Compound	Case	Theory	Remark	log₁₀ of uptake rate on oxidized W over HfO₂ (lower limit, 150 °C)	log₁₀ of uptake rate on oxidized W over HfO₂ (lower limit, 250 °C)	Upper limit of log10 of the uptake rate on oxidised W over that on HfO₂ at 150 °C	Upper limit of log10 of the uptake rate on oxidised W over that on HfO₂ at 250 °C
OH-terminated amorphous WO₃ (4.1 groups/nm², a model for natively oxidized W) compared to OH-terminated amorphous HfO₂ (6.7 groups/nm²)	initial uptake of tetrakis(dimethylamido)hafnium after the inhibitor butanethiol (100 Pa; a full layer wherever it stays), at 10 Pa precursor	transition-state theory on r²SCAN+rVV10 (no better than guessing on published processes)	this method missed its lab check on sticking probabilities; first steps on ideal surfaces, not a film's selectivity; one patch of a glass that a learned potential made; the limits are for a further step that takes 1 s or no time; this approach missed its lab check on selectivity; uptake on HfO2 may be too low; uptake on oxidised W is rough	0.0	0.0	4.4	5.7